Ag monomer on Mg(0001) by r2SCAN+rVV10 => adatom–Mg bond length (shortest) at the most stable site 2.67 Å, adsorption height at the most stable site, measured from the clean surface's topmost atom 1.76 Å, unsigned Hirshfeld spin moment of the adatom in its ground-state adsorption site 0.00 μB, E_hcp − E_fcc -0.004 eV
clean Si(001)-(2×1) surface with Ge as the topmost atomic layer, neutral S atom on Si's site, 2.36 nm² cell by RPBE//r2SCAN+rVV10 (remark: r2SCAN+rVV10 missed its lab check; its electronic state is in doubt; may include the trapping of the dopant's carrier; the dopant has lost some of that site's bonds) => energy of the atom in the sixth layer relative to the ninth layer -0.08 eV
amorphous ternary oxide containing indium and gallium in a mole ratio of 1 to 5, Ga atom (bonded to 5 O; 3.95 Å from the defect) at an O vacancy holding one H (charge +1; as H on metal; the missing O was bonded to 1 In and 2 Ga; nearest metals Ga at 1.6 Å, In at 2.3 Å, Ga at 2.7 Å, Ga at 2.9 Å and Ga at 3.2 Å) by r2SCAN (remark: such values missed their lab check; a learned potential made the glass; includes a lasting rearrangement of the glass; the sign means little, as η is near 1) => C_Q(⁷¹Ga) -7.3 MHz, η (EFG) 0.91
restructured bare (001) surface of monoclinic ZrO2 following uptake of 11.2 HCl per nm², reaction HCl(g) → HCl(surface, split or whole), 1.07 nm² cell by r2SCAN+rVV10 (remark: not checked against measurements; a rebuilt layer, which a real surface needn't reach) => ΔE_r averaged over coverage from 0 to this value -1.23 eV, interval-averaged reaction energy (coverage from 8.4/nm² to the current coverage) -0.47 eV
amorphous InGaZnO4 with a low mass density of 5.53 g cm⁻³, O atom (bonded to 1 Ga and 3 Zn; to 1 Ga and 2 Zn without the defect; 3.42 Å from the defect) at an O vacancy holding one H (charge -1; as H on metal; the missing O was bonded to 1 Ga and 2 Zn; nearest metals Zn at 1.2 Å, Zn at 1.8 Å, Ga at 1.9 Å, Zn at 3.3 Å and Ga at 3.8 Å) by r2SCAN (remark: not checked against measurements; a learned potential made the glass; it may ionize in a larger cell; metals trap two of the electrons, and in HSE06 such forms are almost never as stable as charge +1; without the cell's charged background, about 0.2 eV higher per unit of positive charge; with the core hole its sign may differ) => initial-state O 1s binding energy relative to the average for oxygen in the defect-free film -0.44 eV, initial-state chemical shift of the O 1s XPS binding energy from the same atom's defect-free value 0.16 eV
pristine monoclinic HfO2(001), F atom (in F3Si; bonded to Si; one of 2 alike) of reacted SiF4 (split into F3Si (on Hf and O) and F (on Hf)), coverage 0.95 per nm² by HSE06 ΔSCF on r2SCAN+rVV10 geometries (remark: its lab check passed, but had no case like this; the surface is metastable, as it has a lower form; other products may be lower) => F 1s core ionization energy (relative to the vacuum level of the surface with no adsorbate, calibrated using one experimental peak) 693.16 eV
gaseous Ge(OH)(iPr-amd)⁻, doublet, rearranged, anion of: (N,N'-diisopropylacetamidinato)(hydroxo)germanium by ωB97X-D3(BJ) (remark: the ion is at best metastable) => Ge–O distance 1.883 Å, minimum interatomic separation between Ge and N 2.019 Å
Σ = 9 (221)[1-10] symmetrical tilt boundary in fcc Ir, pulled along its normal at 0 K with the lateral lattice held, 76-site bicrystal 5.4 Å across at its narrowest with boundaries 13 Å apart, 450 eV cutoff, strain counted from the clean bicrystal's length by r2SCAN (remark: not fully relaxed) => radius of the largest empty sphere between nuclei at 12% strain 3.0 Å, largest lateral relative displacement of neighbouring atom pairs at 12% strain 1.0 Å
α-cristobalite SiO2(101) surface with a single-silanol density of 4.9 nm⁻², reaction O-Ti(C5H5)(NMe2)2* + O3 → O-Ti(NMe2)2(C5H5O3)* (oxidant's insertion; following O-H* + TiCp(NMe2)3 → O-Ti(C5H5)(NMe2)2* + HNMe2; the grafted Ti is bonded to one O of the surface), 1.63 nm² cell by r2SCAN+rVV10 => TS bond distance C-O, shorter of the two bonds formed in the reaction 1.68 Å, TS bond distance C-O, longer of the two bonds formed in the reaction 2.69 Å, lower bound on ν‡ (imaginary mode, absolute value) 269 cm⁻¹
4H-CSi, complex of a Sc-on-Si substitution and the Si vacancy (ScSi–VSi), on the quasi-cubic site of Si and the quasi-cubic site of Si, net spin 2 μB at charge -1 and 3 μB at charge -2, in a metastable form at charge -2 by DD-r2SCAN (remark: the same atoms are lower as another defect; the spin is unsure; the pair isn't bound at some charges) => mass-weighted structural difference ΔQ = (Σ m_i ΔR_i²)^½ between charge states -1 and -2 3.69 amu^½ Å, largest shift in atomic position between the relaxed -1 and -2 charge states 0.64 Å
hexagonal BN, Al-on-B substitution (AlB), at the measured lattice, charge -1, spin 1/2, about Cs symmetry, nucleus: Al with 3 N at 1.78 to 1.79 Å, part of the defect, 2.42 Å from the atom with the most spin by HSE06 (remark: this charge is never the stable one; the isotropic part lacks core polarization) => principal ²⁷Al hyperfine coupling of smallest magnitude 345 MHz, intermediate-magnitude principal component of A(²⁷Al) 347 MHz, largest-magnitude principal value of the ²⁷Al hyperfine tensor 432 MHz
water-solvated [CeF3(H2O)4] complex, distorted pentagonal bipyramidal, doublet by B3LYP-D4/C-PCM with no outer waters => shortest Ce–F bond distance 2.227 Å, largest cerium–fluorine bond distance 2.283 Å, minimum Ce–O(H2O) bond distance 2.662 Å, largest Ce–O_w bond distance 2.796 Å